First-principles data

compound	space group	system	method	result
Sc<sub>5</sub>Sn<sub>3</sub>(10-10) surface	P6<sub>3</sub>/mcm	Sn termination above Sc	DFT-r2SCAN	vertical relaxation of surface tin (negative towards the centre of the slab) 0.05 Å
delafossite AgInO2	R-3m	Sn on In's site	DD-RSH-CAM	(+/0) charge transition level above the VBM 2.30 eV; (+/0) charge transition level below the CBM 0.06 eV